monoclinic Bi₃GaO₆ (bismuth gallium oxide) (P2₁/c, No. 14), (0 0 1) face, 4.1 Å thick film by r2SCAN meta-GGA (remark: doubtful: the cell's symmetry or starting geometry may have kept it from a lower structure) -> specific surface energy 0.83 J/m²
La2PdAs (Cmcm) by r2SCAN meta-GGA -> formation energy -1.30 eV/atom